First-principles data

Task: estimate the r²SCAN+rVV10 result for RbNa2In3I6 [C2/m].
Answer: average volume of rubidium atoms by Bader partitioning 29.1 Å^3, average volume of sodium atoms by Bader partitioning 10.7 Å^3, average volume of indium atoms by Bader partitioning 33.6 Å^3 and average volume of iodine atoms by Bader partitioning 54.3 Å^3

Q: What does r²SCAN+U give for CoCr2GeO6 [R3]?
A: The average volume of cobalt atoms by Bader partitioning is 9.1 Å^3, the average volume of chromium atoms by Bader partitioning is 7.7 Å^3, the average volume of germanium atoms by Bader partitioning is 6.3 Å^3 and the average volume of oxygen atoms by Bader partitioning is 11.2 Å^3.

Task: estimate the r2SCAN result for NbPtZn intermetallic [Immm, #71].
Answer: average volume of niobium atoms by Bader partitioning 13.8 Å^3, average volume of platinum atoms by Bader partitioning 20.1 Å^3 and average volume of zinc atoms by Bader partitioning 12.0 Å^3

Task: estimate the r²SCAN+U result for CsCoF3 [C2/m].
Answer: average volume of cesium atoms by Bader partitioning 31.7 Å^3, average volume of cobalt atoms by Bader partitioning 9.2 Å^3 and average volume of fluorine atoms by Bader partitioning 14.1 Å^3

Task: estimate the r²SCAN+rVV10 result for C13H7Cl3O3 [P-1].
Answer: average volume of carbon atoms by Bader partitioning 9.4 Å^3, average volume of hydrogen atoms by Bader partitioning 6.6 Å^3, average volume of oxygen atoms by Bader partitioning 14.5 Å^3 and average volume of chlorine atoms by Bader partitioning 27.1 Å^3

Q: What does r²SCAN+rVV10 give for the bismuth mercury chloride BiHgCl3 [P-1, #2]?
A: The average volume of bismuth atoms by Bader partitioning is 22.4 Å^3, the average volume of mercury atoms by Bader partitioning is 28.2 Å^3 and the average volume of chlorine atoms by Bader partitioning is 27.8 Å^3.

Q: What does r2SCAN give for AgZn5Ga2 intermetallic [I4/mmm, #139]?
A: The average volume of silver atoms by Bader partitioning is 18.6 Å^3, the average volume of zinc atoms by Bader partitioning is 14.8 Å^3 and the average volume of gallium atoms by Bader partitioning is 16.9 Å^3.

Task: estimate the r2SCAN result for MgAgAl intermetallic [Amm2, #38].
Answer: average volume of magnesium atoms by Bader partitioning 7.0 Å^3, average volume of silver atoms by Bader partitioning 28.6 Å^3 and average volume of aluminum atoms by Bader partitioning 18.9 Å^3

Q: What does r²SCAN+rVV10 give for the francium iron sulfide FrFeS2 [C2/c, #15]?
A: The average volume of francium atoms by Bader partitioning is 41.9 Å^3, the average volume of iron atoms by Bader partitioning is 11.5 Å^3 and the average volume of sulfur atoms by Bader partitioning is 33.1 Å^3.

Q: What does r2SCAN give for the dysprosium platinum phosphide DyPtP [P-6m2, #187]?
A: The average volume of dysprosium atoms by Bader partitioning is 15.4 Å^3, the average volume of platinum atoms by Bader partitioning is 22.7 Å^3 and the average volume of phosphorus atoms by Bader partitioning is 18.6 Å^3.

Q: What does r2SCAN give for the zirconium vanadium germanide Zr2VGe2 [P4/mbm, #127]?
A: The average volume of zirconium atoms by Bader partitioning is 15.4 Å^3, the average volume of vanadium atoms by Bader partitioning is 15.5 Å^3 and the average volume of germanium atoms by Bader partitioning is 21.7 Å^3.

Task: estimate the r2SCAN result for BaNbO2N [P4/mmm, #123].
Answer: average volume of barium atoms by Bader partitioning 21.1 Å^3, average volume of niobium atoms by Bader partitioning 9.4 Å^3, average volume of oxygen atoms by Bader partitioning 12.5 Å^3 and average volume of nitrogen atoms by Bader partitioning 14.0 Å^3

Q: What does r²SCAN+U give for Bi2CuPdO6 [P21/c]?
A: The average volume of bismuth atoms by Bader partitioning is 17.6 Å^3, the average volume of copper atoms by Bader partitioning is 9.5 Å^3, the average volume of palladium atoms by Bader partitioning is 10.9 Å^3 and the average volume of oxygen atoms by Bader partitioning is 11.9 Å^3.

Task: estimate the r2SCAN result for BaRuIn3 intermetallic [Pm-3m, #221].
Answer: average volume of barium atoms by Bader partitioning 30.1 Å^3, average volume of ruthenium atoms by Bader partitioning 23.1 Å^3 and average volume of indium atoms by Bader partitioning 28.7 Å^3

Task: estimate the r2SCAN result for the magnesium palladium copper boride Mg2Pd4Cu2B [I4/mmm, #139].
Answer: average volume of magnesium atoms by Bader partitioning 5.6 Å^3, average volume of palladium atoms by Bader partitioning 19.6 Å^3, average volume of copper atoms by Bader partitioning 13.8 Å^3 and average volume of boron atoms by Bader partitioning 6.6 Å^3

Q: What does r2SCAN give for the barium zinc gallium silicide Ba2Zn4GaSi3 [P-4m2, #115]?
A: The average volume of barium atoms by Bader partitioning is 24.8 Å^3, the average volume of zinc atoms by Bader partitioning is 16.8 Å^3, the average volume of gallium atoms by Bader partitioning is 20.5 Å^3 and the average volume of silicon atoms by Bader partitioning is 23.5 Å^3.

Task: estimate the r2SCAN result for RbNa(SH)2 [I4/m].
Answer: average volume of rubidium atoms by Bader partitioning 28.4 Å^3, average volume of sodium atoms by Bader partitioning 10.4 Å^3, average volume of hydrogen atoms by Bader partitioning 7.1 Å^3 and average volume of sulfur atoms by Bader partitioning 37.0 Å^3

Task: estimate the r²SCAN+U result for Li2MnNpCl8 [P2/m].
Answer: average volume of lithium atoms by Bader partitioning 3.9 Å^3, average volume of manganese atoms by Bader partitioning 11.6 Å^3, average volume of neptunium atoms by Bader partitioning 18.3 Å^3 and average volume of chlorine atoms by Bader partitioning 31.7 Å^3

Q: What does r2SCAN give for Y2VGa6 intermetallic [P-3m1, #164]?
A: The average volume of yttrium atoms by Bader partitioning is 16.1 Å^3, the average volume of vanadium atoms by Bader partitioning is 14.0 Å^3 and the average volume of gallium atoms by Bader partitioning is 20.2 Å^3.

Q: What does r2SCAN give for the scandium iron cobalt boride ScFeCoB2 [I-4m2, #119]?
A: The average volume of scandium atoms by Bader partitioning is 9.3 Å^3, the average volume of iron atoms by Bader partitioning is 10.6 Å^3, the average volume of cobalt atoms by Bader partitioning is 11.3 Å^3 and the average volume of boron atoms by Bader partitioning is 10.2 Å^3.

Task: estimate the r2SCAN result for Hf2GaAl6 [C2/m].
Answer: average volume of hafnium atoms by Bader partitioning 16.6 Å^3, average volume of gallium atoms by Bader partitioning 19.4 Å^3 and average volume of aluminum atoms by Bader partitioning 17.0 Å^3

Q: What does r2SCAN give for Y4ZrZn5 intermetallic [P4/mmm, #123]?
A: The average volume of yttrium atoms by Bader partitioning is 17.4 Å^3, the average volume of zirconium atoms by Bader partitioning is 18.2 Å^3 and the average volume of zinc atoms by Bader partitioning is 25.9 Å^3.

Task: estimate the r2SCAN result for Sr2Mg12Au7 intermetallic [P-6, #174].
Answer: average volume of strontium atoms by Bader partitioning 20.3 Å^3, average volume of magnesium atoms by Bader partitioning 7.5 Å^3 and average volume of gold atoms by Bader partitioning 46.2 Å^3

Task: estimate the r2SCAN result for Ag3GeSe2S2 [C2, #5].
Answer: average volume of silver atoms by Bader partitioning 22.3 Å^3, average volume of germanium atoms by Bader partitioning 14.8 Å^3, average volume of selenium atoms by Bader partitioning 29.5 Å^3 and average volume of sulfur atoms by Bader partitioning 25.4 Å^3